- AlTlCs$_2$H$_6$ (space group Fm-3m, #225): PBE0 ΔH$_f$ -0.15 eV atom⁻¹
- PtRu$_2$YSi$_2$ (space group Imma, #74): r2SCAN meta-GGA ΔH$_f$ -0.92 eV atom⁻¹